Calculated properties

| Crystal | Symmetry | System | Theory | Remark | Result |
|---|---|---|---|---|---|
| GaInZnO4 | No. 160 | Ba_Zn | HSE06 hybrid DFT | - | zero-phonon line (ZPL) for electron capture at q = +1 2.90 eV; Franck–Condon shift for electron capture at charge +1 1.01 eV; avg. phonon energy (e⁻ capture at q = +1) 44 meV; lower limit on the Huang–Rhys factor for electron capture by a center of charge +1 23.1; classical barrier height E_b for radiationless electron capture at defect charge +1 0.88 eV; emission peak energy for radiative electron capture in charge state +1 1.89 eV |
| C DB with three Si nearest neighbours near the interface of SiO2/4H-SiC, polar faces | - | 0.8 Å into the 4H-SiC from interface 2, the C face, (000-1), of 4H-SiC against SiO2, total charge 0, reaction: C-F → bare C + F in a nearby bond | r2SCAN + transition-state theory with a kT/h prefactor | one path at one site in one model; a lower spin state wasn't relaxed; not checked against measurements | log10(forward rate / 1 s⁻¹) at 125 °C -44.8; log10(forward rate / 1 s⁻¹) at 400 °C -21.0 |
| hydroxylated (-111) surface of monoclinic HfO2 with 2.3 terminal and 2.3 bridging OH groups per nm² | - | C atom (in C6H17HfN3; bonded to 2 H, N and Hf) of the adsorbed product of the step O-Hf(NMe2)3* + O → O-Hf(NMe2)2(NMeCH2)* + OH (earlier: Hf(NMe2)4 binds at O-H and loses NMe2 as HNMe2), at a coverage of 0.76/nm² | r2SCAN on r2SCAN+rVV10 geometries | the product may have lower forms; less sure, as electrons probably drifted into a level that the hole pulls down | Bader charge on C in the core-hole state, including the charge of the hole -0.75 e; local spin magnetic moment on C in the core-hole state 0.20 μB; Bader electron gain ΔN of the adsorbate in response to core ionization (overestimates the transferred charge) 0.22 |
| AlGa7As8 | No. 216 | Pt_Al, ordered phase of the alloy | HSE06 hybrid DFT | spin-orbit coupling matters here, and is left out; less sure for a partly filled d or f shell; a charge may not be stable | (-/2-) defect level above the top of the valence band 1.30 eV; (-/2-) defect level below the bottom of the conduction band 0.19 eV |
| amorphous phase of In-Ga-Zn-O with 2:1:2 cation stoichiometry | - | O atom (neighbours Ga at 1.86 Å (which has 5 O), Zn at 1.89 Å (5 O), Zn at 1.90 Å (4 O); 3.94 Å from the defect) at an O vacancy (charge +2; the missing O was bonded to 3 In and 1 Zn; nearest metals Zn at 2.0 Å, In at 2.2 Å, In at 2.6 Å, Zn at 2.8 Å and In at 3.2 Å), broadening of 1 eV, energy axis shifted so the ZnO peak matches experiment | r2SCAN with a full core hole | such values missed their lab check; a learned potential made the glass | E_onset (O K-edge, σ = 0.25 Mb) 532.12 eV; centroid energy of the O K-edge absorption spectrum between 528 and 548 eV 539.03 eV; O K-edge XANES peak energy (peak 1 of 6) 534.5 eV; energy of the 2nd of 6 peaks in the O K-edge XANES 536.5 eV; oxygen K-edge NEXAFS peak position (3rd peak out of 6) 538.9 eV; position of the 4th of 6 absorption peaks at the O K edge 541.5 eV |
| β-Ga2O3 | C2/m | Ca on Ga's site next to a vacancy of Ga, charge -1, spin 1/2, on the Ga site with 4 O at a mean 1.84 Å and the Ga site with 6 O at a mean 2.00 Å, about C1 symmetry, nucleus: Ca with 7 O at 2.16 to 2.83 Å, part of the defect, 2.37 Å from the atom with the most spin | DD-PBE0 on HSE06 geometries | the isotropic part lacks core polarization | isotropic ⁴³Ca hyperfine coupling a 1.39 MHz; anisotropic ⁴³Ca hyperfine constant b (A∥ = a + 2b) -0.17 MHz |
| shorted metal/AlN/metal structure ((0001)-oriented wurtzite film, Ru(0001) electrodes) | - | 8 cation planes thick, hcp Ru strained to fit the film, abrupt single-domain model, with 1/3 H added for each outermost cation at its top interface, polarized away from the top interface | TASK on r2SCAN+rVV10 geometries | not checked against measurements; sensitive to the k-mesh | out-of-plane internal field E_int in the film (positive if parallel to the polarization) 0.4 MV/cm |
| bare GaN(10-10) | - | ordered monolayer of the carboxylic acid C8H8O2 (R-COOH → RCOO* + H*, R = benzyl, H* on a surface anion), 4.06 molecules per nm², 2 per cell | rev-vdW-DF2 | this kind of calculation missed its lab check; such tilts were far too large | average inclination of the tails to the substrate normal 51 degrees |